Simulation summary

r2SCAN predicts that cubic carbon (C) in #227 (tensile axis ∥ [110], all other σij = 0) has a length of the most stretched C–C bond at 0% tensile strain of 1.541 Å, a length of the most stretched C–C bond at 1% tensile strain of 1.550 Å, a length of the most stretched C–C bond at 2.5% tensile strain of 1.565 Å, a length of the most stretched C–C bond at 5% tensile strain of 1.590 Å, a length of the most stretched C–C bond at 7.5% tensile strain of 1.616 Å and a length of the most stretched C–C bond at 10% tensile strain of 1.643 Å.